PET-OMat-S (machine-learned potential) run on Cd1 Hg3 Se1 Te3 (P4/mmm) (remark: without LO-TO splitting) finished: top zone-centre optical mode = 120 cm⁻¹
CHGNet 0.3.0 (machine-learned potential) run on rutile nickel fluoride (P4_2/mnm), (001)-plane biaxial strain: +3% (remark: without LO-TO splitting) finished: top zone-centre optical mode = 397 cm⁻¹
MACE-MPA-0 (machine-learned potential) run on ScInAl2O6 (scandium indium aluminum oxide) (R3) (remark: without LO-TO splitting) finished: top zone-centre optical mode = 663 cm⁻¹
MACE-MPA-0 (machine-learned potential) run on InSn intermetallic (P6_3/mmc), (11-20)-plane biaxial strain: +1% (remark: without LO-TO splitting) finished: top zone-centre optical mode = 117 cm⁻¹
MACE-MPA-0+D3(BJ) (machine-learned potential) run on BaSrTi2O6 (Cm), +2% biaxial strain in the (001) plane, other dimensions held (remark: without LO-TO splitting) finished: top zone-centre optical mode = 728 cm⁻¹
PET-OMAD-S (machine-learned potential) run on zirconium monophosphide (Fm-3m) (remark: without LO-TO splitting) finished: top zone-centre optical mode = 329 cm⁻¹
MACE-MPA-0 (machine-learned potential) run on ZrNiSi2 (Pmn21) (remark: without LO-TO splitting) finished: top zone-centre optical mode = 373 cm⁻¹
GGA-PBE run on ScGaO3 (R32), +2.4% biaxial strain in the (0001) plane, other dimensions held (remark: without LO-TO splitting) finished: top zone-centre optical mode = 581 cm⁻¹
MACE-MPA-0+D3(BJ) (machine-learned potential) run on WMoSe2Te2 (P3m1) (remark: without LO-TO splitting) finished: top zone-centre optical mode = 310 cm⁻¹
PET-MAD-S 1.6 (machine-learned potential) run on Cu2AuBi (F-43m) (remark: without LO-TO splitting) finished: top zone-centre optical mode = 97 cm⁻¹
MACE-MPA-0 (machine-learned potential) run on La7Co3 (P63mc) (remark: without LO-TO splitting) finished: top zone-centre optical mode = 125 cm⁻¹
GGA-PBE run on B2 N1 P1 (P3m1) (remark: without LO-TO splitting) finished: top zone-centre optical mode = 954 cm⁻¹
PET-OMat-S (machine-learned potential) run on S1 Se1 Zr1, two-dimensional (2D) nanosheet (remark: without LO-TO splitting) finished: top zone-centre optical mode = 313 cm⁻¹
SevenNet-l3i5 (machine-learned potential) run on Tl2Pb2CuO6 (thallium lead copper oxide) (I4/mmm) (remark: without LO-TO splitting) finished: top zone-centre optical mode = 611 cm⁻¹
EAM (force field) run on Fe8CuNi3 intermetallic (P-3m1) (remark: without LO-TO splitting) finished: top zone-centre optical mode = 280 cm⁻¹
MACE-MPA-0 (machine-learned potential) run on C2 Nb1 Si1 (P3m1) (remark: without LO-TO splitting) finished: top zone-centre optical mode = 680 cm⁻¹